Compound & Space group & Theory & Magnetic moment per atom [Bohr magnetons per atom] \\
\hline
CsAs$_3$O$_6$ & C2/c, no. 15 & HSE06 & 0.00 \\
GeSi5C6 & P3m1 & r2SCAN+rVV10 & 0.00 \\